DFT results

Q: What does HSE give for Cd$_2$MnPaO$_6$ in P-1, No. 2?
A: The calculated direct band gap is 3.30 eV and the calculated band-gap energy (incl. SOC) is 3.09 eV.

Q: What does r²SCAN+rVV10 give for Y$_6$BiSb$_2$Te$_3$ in C2/m, No. 12?
A: The G is 37.8 GPa, the tensile modulus is 95.0 GPa, the transverse contraction ratio is 0.26, the ρ$_{calc}$ is 6.41 g/cm³, the hydrostatic bulk modulus is 64.9 GPa and the universal anisotropy factor A$_U$ is 1.6.

Q: What does r²SCAN+rVV10 give for C$_4$H$_2$Cl$_2$N$_2$ in P2$_1$/c, No. 14?
A: The bulk/shear modulus ratio is 2.43, the longitudinal sound velocity v$_L$ is 3.25 km s⁻¹, the shear sound velocity is 1.67 km s⁻¹, the average sound velocity is 1.87 km s⁻¹, the θ$_{Debye}$ is 234 K and the minimum lattice thermal conductivity is 0.65 W m⁻¹ K⁻¹.

Q: What does r²SCAN+SOC give for PdAs$_2$F$_8$ in C2/m, No. 12?
A: The valence-band spin-splitting energy is 0.00 meV, the VB spin-splitting coefficient α is 0.00 eV Å, the CB spin splitting is 0.00 meV and the conduction band spin splitting parameter α$_c$ is 0.00 eV Å.

Q: What does r²SCAN give for Mn$_5$ZnGa$_4$ in P4/mmm, No. 123?
A: The cell volume per atom is 14.1 A^3/atom.

Q: What does r²SCAN give for Mg$_2$PtSi$_2$ in P4/mbm, No. 127?
A: The Im ε$_{inter}$ at ħω = 3 eV is 17 and the Im ε$_{inter}$ at ħω = 5 eV is 9.0.

Q: What does r²SCAN+U give for Mn3Pa2O8 in C2/m?
A: The largest sphere-integrated spin magnetisation is 4.24 μ_B.

Q: What does r²SCAN give for SmAuAl in Pnma, No. 62?
A: The mean atoms-in-molecules (AIM) charge on Sm is 1.54 e, the mean atoms-in-molecules (AIM) charge on Au is -2.63 e and the mean atoms-in-molecules (AIM) charge on Al is 1.09 e.